Simulation summary

With r2SCAN+rVV10, we obtain for an uncharged 180° domain wall in an SnS-type monolayer of Sn2STe (Sn and S above, Sn and Te below) (6-cell periodic supercell containing two walls, started on an upper-metal row) (remark: not checked against measurements; the wall may be at a saddle, and functionals differ widely) a σDW (negative if stripe domains are more stable) of 68.80 meV/Å and a peak polar displacement between the walls normalised to that of the uniformly polarised layer of 1.06.